Q: What does r²SCAN, for the best-conducting or the mean polarisation give for hexagonal Ca$_{2}$GaSiC$_{6}$ (P$\bar{6}$m2, No. 187)?
A: The ħω_p of the lowest plasmon (most conductive polarisation or polarisation average) is 8.63 eV.